First-principles data

| Formula | System | Functional | Remark | lg(k_upper / s⁻¹) at 300 °C, 100 Pa of N2 |
|---|---|---|---|---|
| gas-phase reaction Si(CH3)3(OC(CH3)(CHC(CH3)(O))) → Si(CH3)3(OC(CH2)(CHC(CH3)(O))) + H | - | a collision-limit estimate on r2SCAN-D4//PBE0-D3(BJ) with Lindemann falloff | not checked against measurements | -15.4 |
| gas-phase reaction Ni(CO)4 → Ni(CO)3 + CO | - | a collision-limit estimate on PBE0-D3(BJ) with Lindemann falloff | not checked against measurements | 4.7 |
| the gas-phase reaction AlH2(iPr-amd) → AlH(iPr-amd) + H | iPr-amd: N,N'-diisopropylacetamidinate | a collision-limit estimate on CCSD(T)//PBE0-D3(BJ) with Lindemann falloff | not checked against measurements | -16.7 |
| gas-phase reaction Al(acac)I2 → Al(CH3C(O)CHC(CH2)O)I2 + H | acac: acetylacetonate | a collision-limit estimate on ωB97M(2)//PBE0-D3(BJ) with Lindemann falloff | not checked against measurements | -19.3 |
| gas-phase reaction Co(EtCp)2 → Co(EtCp) + EtCp | - | a collision-limit estimate on PBE0-D3(BJ) with Lindemann falloff | not checked against measurements; a ground state's spin is unsure | -10.3 |
| gas-phase reaction Al(CH3CH(CH2)CH3)2F → Al(CH3CH(CH2)CH3)(CH3CHCH2)F + CH3 | - | a collision-limit estimate on ωB97M-V//PBE0-D3(BJ) with Lindemann falloff | not checked against measurements | -10.8 |
| gas-phase reaction Al(MeCp)Cl2 → AlCl2 + MeCp | - | a collision-limit estimate on PBE0-D3(BJ) with Lindemann falloff | not checked against measurements | -9.7 |
| gas-phase reaction Ti(CH3)2Cp2 → Ti(CH3)Cp2 + CH3 | - | a collision-limit estimate on PBE0-D3(BJ) with Lindemann falloff | not checked against measurements | 4.1 |